Simulation summary

formula  space group  case  method  remark  electron band mass [m₀]
C3H12GaN  R3m  at 6 GPa  DFT (LDA)  doubtful  1.51
ordered In0.8Ga0.2N  R-3m  -  DFT (r2SCAN)  -  0.10
Mg7S2Se2Te3  R3m  -  DFT-PBEsol  -  0.21
SnHf2S4Se2  P3m1  at 0.5 GPa  OFR2  -  0.49
InMgBr3  Pnma  -  DFT (LDA)  -  0.49
In2Al3AuSe8  P-4  -  DFT (r2SCAN)  -  0.19
CH6BF4N3  R3m  at 6 GPa  GLLB-SC  -  2.29
C32H22CuN8O4S4  P1  at 4 GPa  HSE06+D3(BJ)  doubtful: the cell isn't fully relaxed  2.42